r²SCAN gives BaCuTiS3 (Cmcm) a shear elastic modulus of 40.8 GPa, a modulus of elasticity in tension of 102 GPa, a Poisson coefficient of 0.25, a crystallographic density Dx of 4.65 g/cm^3, an incompressibility K of 67.9 GPa and a universal anisotropy index A^U of 0.30.

r²SCAN gives Hf2NiAu3 (P4mm) a shear elastic modulus of 63.4 GPa, a modulus of elasticity in tension of 170 GPa, a Poisson coefficient of 0.34, a crystallographic density Dx of 16.1 g/cm^3, an incompressibility K of 174 GPa and a universal anisotropy index A^U of 1.5.